DFT results

## B at the coincidence interface of Ru(0001) with two sheets of graphene, substituting on the most compressed Ru site, one solute atom per 0.82 nm², matched at 13:16 surface cells, rotated by 13.9°, graphene strained by -1% and -1%
r2SCAN+rVV10 results
remark: not checked against measurements; an idealized interface, with no sites tried inside the graphene
segregation energy from an interstitial site in bulk Ru (negative if bound): -0.44 eV

## B-segregated Ru(0001)/wz-AlN(000-1) coincidence interface, N-terminated, solute occupying an Ru site 1.6 Å from the interface plane, one per 0.76 nm², surface cells matched 4:3, rotated by 30°, AlN strained 0.5% and 0.5%
r2SCAN results
remark: not checked against measurements; an idealized interface, with no sites tried inside the AlN
segregation energy from an interstitial site in bulk Ru (negative if bound): -0.37 eV